DFT results

* CaRu6As4 [P-6m2]: r²SCAN nearest neighbours (Ru–As) 2.43 Å, nearest neighbours (Ca–As) 3.00 Å
* Rh2PtIn [I4/mmm]: r²SCAN nearest neighbours (Rh–In) 2.77 Å, nearest neighbours (Rh–Pt) 2.77 Å
* Cs3PdCl6 [P2_1/c]: r²SCAN+rVV10 nearest neighbours (Pd–Cl) 2.34 Å, nearest neighbours (Cs–Cl) 3.22 Å
* Mg30NiMnO32 [P4/mmm]: r²SCAN+U nearest neighbours (Mg–O) 2.05 Å, nearest neighbours (Ni–O) 2.11 Å, nearest neighbours (Mn–O) 2.16 Å
* PdAg2Au [P4/mmm]: r²SCAN nearest neighbours (Ag–Ag) 2.86 Å, nearest neighbours (Pd–Au) 2.86 Å
* Co2FeF6 [P42/mnm]: r²SCAN+U nearest neighbours (Co–F) 2.01 Å, nearest neighbours (Fe–F) 2.02 Å
* Ba2RhPtN [P4/mmm]: r²SCAN+rVV10 nearest neighbours (Rh–N) 1.87 Å, nearest neighbours (Ba–N) 2.82 Å, nearest neighbours (Ba–Pt) 3.39 Å
* MoGa2 [Cmcm]: r²SCAN nearest neighbours (Ga–Ga) 2.56 Å, nearest neighbours (Mo–Ga) 2.61 Å